Computed values

r²SCAN+rVV10 gives a slab model of the orthorhombic Pca21 Hf0.5Zr0.5O2 (101) surface (free-standing, 8 cation layers) (polar axis c, Hf and Zr in alternate planes, with 1 × (O replaced by N on the positive face and H⁺ added on the negative face) per 37 Å² cell) (remark: not checked against measurements) an average bond distance in metal layer 1 counting from the positively polarised surface of 2.047 Å, an average bond distance in metal layer 2 counting from the positively polarised surface of 2.128 Å, an average bond distance in metal layer 3 counting from the positively polarised surface of 2.150 Å, an average bond distance in metal layer 4 counting from the positively polarised surface of 2.138 Å, an average bond distance in metal layer 5 counting from the positively polarised surface of 2.140 Å and an average bond distance in metal layer 6 counting from the positively polarised surface of 2.139 Å.

r²SCAN+rVV10 gives a freestanding ZrO2 membrane with (100) faces and 6 cation layers, derived from the monoclinic P21/c polymorph (biaxial strain ε = -1.5%, bare surfaces) (remark: not checked against measurements) an avg. bond length (cation layer no. 1 from the surface, top/bottom avg.) of 2.084 Å, an avg. bond length (cation layer no. 2 from the surface, top/bottom avg.) of 2.131 Å and an avg. bond length (cation layer no. 3 from the surface, top/bottom avg.) of 2.135 Å.

r²SCAN+rVV10 predicts that a freestanding HfO2 membrane with (100) faces and 2 cation layers, derived from the monoclinic P21/c polymorph (unpassivated) (remark: not checked against measurements) has an avg. bond length (cation layer no. 1 from the surface, top/bottom avg.) of 2.064 Å.

r²SCAN+rVV10 gives a self-supporting (101)-cut sheet of tetragonal anatase (I41/amd) TiO2 made up of 4 layers of cations (2×1 surface unit cell, area 39 Å², H2O adsorbed on both sides, 1 on each) (remark: not checked against measurements) an avg. bond length (cation layer no. 1 from the surface, top/bottom avg.) of 1.933 Å and an avg. bond length (cation layer no. 2 from the surface, top/bottom avg.) of 1.943 Å.